{"formula": "(110) MgF₂ surface", "case": "ligand transfer F* + SOCl2 → Cl* + SOFCl, which hands Cl to a top Mg atom (originally bonded to 5 F), 1.58 nm² surface cell", "xc": "RPBE//r2SCAN+rVV10", "remark": "not checked against measurements", "ΔE_ads before reaction (negative if bound) [eV]": -0.08, "ΔE from separated reactants to adsorbed products, prior to desorption [eV]": 0.95, "reaction energy ΔE = E(separated products) − E(separated reactants), lowest-energy surface structure found [eV]": 1.12}
{"formula": "indium gallium oxide (amorphous, 2 In per 1 Ga)", "case": "In atom (bonded to 5 O; 3.34 Å from the defect) at interstitial H (charge -1; as H on metal; nearest metals Ga at 1.7 Å, In at 2.2 Å, In at 2.8 Å, Ga at 2.9 Å and Ga at 3.1 Å)", "xc": "HSE06 on r2SCAN geometries", "remark": "such values missed their lab check, which had only other elements; a learned potential made the glass; the structure isn't a minimum in HSE06; usually not the lowest form at this charge", "quadrupole coupling constant C_Q of ¹¹⁵In [MHz]": 194}
{"formula": "the aqueous cleavage of the Hf-O bond of Hf(OH)3-OHf(OH)3 (a cluster model of HfO2) by water", "case": "1 further explicit water, in pure water, hydrolysis", "xc": "r2SCAN-D4/SMD//B3LYP-D4", "remark": "this method missed its lab check; includes the metal's uptake of water; the metal may hold too few waters; forms with a further bridge, which can be much lower, were left out", "Gibbs free energy of the reactant complex relative to the separated reactants at 25 °C [kJ/mol]": -36.7, "Gibbs free energy of activation for Hf–O bond cleavage at 25 °C relative to the separated reactants [kJ/mol]": 5.2, "Gibbs free energy of the product complex relative to the separated reactants at 25 °C [kJ/mol]": 2.7}
{"formula": "the reaction Mo(PhEt)2(g) + 32 H2O(g) → Mo(s) + 16 CO2(g) + 42 H2(g)", "case": "PhEt: ethylbenzene", "xc": "rev-vdW-DF2", "remark": "this method missed its lab check, putting depositions too far uphill", "reaction energy without zero-point or thermal corrections [eV]": 15.38, "ΔrG at 200 °C, pi = 1 bar for every gas [eV]": -4.85, "ΔrG at 300 °C, pi = 1 bar for every gas [eV]": -7.52, "ΔrG at 400 °C, pi = 1 bar for every gas [eV]": -10.31}
{"formula": "monoclinic O₂Zr", "case": "calcium-silicon pair (Ca_{Zr}–Si_{Zr}), charge -1, spin 1/2, about C1 symmetry, nucleus: O with 3 Zr at 2.03 to 2.14 Å, 2.73 Å from the atom with the most spin", "xc": "DD-PBE0 on HSE06 geometries", "remark": "this charge is never the stable one", "¹⁷O A_iso [MHz]": -5.78, "axial component of the ¹⁷O hyperfine tensor, (A∥ − A_iso)/2 [MHz]": -4.95, "eQV_zz/h at the ¹⁷O nucleus [MHz]": -0.49, "Voronoi atomic spin population ρ [electrons]": 0.028}
{"formula": "aqueous conversion of [La(C2H3O2)2(H2O)5]⁺ (distorted capped square antiprismatic, singlet, ligand bound by 4 carboxyl O) to [La(C2H3O2)2(H2O)6]⁺ (capped square antiprismatic, singlet, ligand bound by 3 carboxyl O)", "case": "balanced by liquid water; ligand, in any protonation state: acetate", "xc": "ωB97M-V/SMD//B3LYP-D4 with no outer waters", "remark": "not checked against measurements", "change in standard Gibbs free energy at 25 °C [kJ/mol]": 7.7}
{"formula": "gallium zinc oxide (amorphous, 5 Ga per 1 Zn)", "case": "Ga atom (neighbours O at 1.81, 1.83 and 1.83 Å; H at 1.62 Å; nearest metal Ga at 2.93 Å; 1.62 Å from the defect) at an O vacancy holding one H (charge +1; as H on metal; the missing O was bonded to 3 Ga; nearest metals Ga at 1.6 Å, Ga at 1.9 Å, Ga at 2.3 Å, Ga at 3.2 Å and Ga at 3.6 Å)", "xc": "r2SCAN", "remark": "not checked against measurements; a learned potential made the glass; includes a lasting rearrangement of the glass; without the cell's charged background, about 0.2 eV higher per unit of positive charge; with the core hole its sign may differ", "Ga 1s BE shift (initial state only) vs. mean Ga BE of the defect-free film [eV]": 0.29, "Ga 1s binding energy shift without final-state effects, relative to the same atom in the absence of the defect [eV]": 0.27}
{"formula": "a Ge dangling bond (backed by two Si and one Ge) near the interface of SiO2 on relaxed Si0.5Ge0.5(001)", "case": "1.4 Å into the Si0.5Ge0.5 from interface 1, total charge +1, reaction: Ge-H + H in a bond of the channel → bare Ge + H2", "xc": "HISS + transition-state theory with a kT/h prefactor", "remark": "one path at one site in one model; the same calculation in HSE06 missed its lab check", "log10(k_forward [s⁻¹]), ZPE included, at 125 °C": 2.5, "log10(k_forward [s⁻¹]), ZPE included, at 400 °C": 7.0, "common logarithm of the zero-point-corrected back-reaction rate in s⁻¹ at 125 °C": 1.9, "common logarithm of the zero-point-corrected back-reaction rate in s⁻¹ at 400 °C": 6.6}
{"formula": "the third intermediate in the aqueous cleavage of the Ta-O bond of TaO(OH)2-OTaO(OH)2 (a cluster model of Ta2O5) by HF2⁻", "case": "6 further explicit waters, etchant at 1 mol/L, a path on which the metal first binds the new group; at this point: with the bond whole and a new group other than water on the metal", "xc": "B3LYP-D4/C-PCM", "distance between the central Ta and the leaving O [angstrom]": 2.139}
{"formula": "wurtzite AlN(0001) film sandwiched between two Pt(111) electrodes under short-circuit boundary conditions", "case": "8 cation planes thick, fcc Pt strained to fit the film, abrupt single-domain model, with 1/3 N removed for each outermost cation at its top interface, polarized away from the top interface, planes counted from the interface that the polarization points away from", "xc": "r2SCAN+rVV10", "remark": "not checked against measurements; an electrode reconstructed", "average Bader charge of the cations in cation plane 7 [e]": 2.40, "average Bader charge of the cations in cation plane 8 [e]": 2.35}
{"formula": "W", "sg": "No. 223", "case": "germanium diffusion by exchange with a vacancy, replacing tungsten, with a tungsten-site vacancy as its partner", "xc": "r2SCAN", "Bader charge of Ge in the lowest-energy configuration [e]": -0.68, "magnetic moment of Ge in the lowest-energy state [μB]": 0, "relaxation volume Ω_rel of the lowest-energy state [Å³]": -8.8, "nearest germanium-tungsten separation in the lowest-energy state [angstrom]": 2.74}
{"formula": "AlCu", "sg": "No. 12", "case": "nitrogen interstitial (Nᵢ), unit cell angle β = 125°", "xc": "PBEsol", "remark": "not checked against measurements; a lower pair with a displaced host atom isn't counted", "relative formation energy of N (most stable site = 0) under extreme Cu-rich conditions, at which a native defect forms at no energy cost [eV]": 0.03, "relative formation energy of N (most stable site = 0) at chemical potentials midway between the two limits [eV]": 0.26}
{"formula": "2H-Se₂W", "case": "oxygen-oxygen pair (O_{Se}–O_{Se}), 2H polytype, at the measured lattice, charge 0, D3h symmetry, local vibrational mode: the highest of 4, shared by the defect's O and O", "xc": "r2SCAN", "Δω_harm (¹⁶O → ¹⁸O at both defect O atoms) [cm-1]": -38.2}
{"formula": "transition state of the gas-phase ligand exchange SiH(CH3)2(N(CH3)2) + SiH4 → SiH2(CH3)(N(CH3)2) + SiH3CH3", "case": "via the spin-singlet route", "xc": "ωB97X-D3(BJ)", "breaking Si–C bond length [angstrom]": 2.16, "Si–C Mayer BO (bond being broken)": 0.56, "breaking Si–H bond length [angstrom]": 1.65, "Si–H Mayer BO (bond being broken)": 0.45, "length of the forming Si–H bond [angstrom]": 1.68, "MBO of the forming Si–H bond": 0.38}
{"formula": "amorphous Ga-Zn oxide (Ga:Zn = 1:5)", "case": "Zn atom (bonded to 4 O; 2.58 Å from the defect) at interstitial H (charge -1; as a hydroxyl; nearest metals Zn at 2.3 Å, Zn at 2.3 Å, Ga at 2.4 Å, Zn at 2.4 Å and Zn at 2.6 Å)", "xc": "LAK on r2SCAN geometries", "remark": "such values missed their lab check; a learned potential made the glass; it may ionize in a larger cell; metals trap two of the electrons, and in HSE06 such forms are almost never as stable as charge +1", "zinc-67 quadrupolar coupling C_Q [MHz]": 27.4}
{"formula": "Si–Si bond cleavage in the SiGe cluster model SiH₂(OH)-Si(SiH₃)₂GeH₃ by HF₂⁻ in aqueous solution", "case": "3 additional explicit H₂O, etchant at 1 mol L⁻¹, associative reaction path", "xc": "r2SCAN-D4/SMD//B3LYP-D4", "remark": "this method missed its lab check", "free energy of intermediate 1 (adduct) at 25 °C with respect to the separated reactants [kJ/mol]": 31.9, "G(INT2) − G(separated reactants) at 25 °C (bond broken, new group on the center) [kJ/mol]": 16.2, "TS3 free energy referenced to the free reactants (H transfer, 25 °C) [kJ/mol]": 20.7}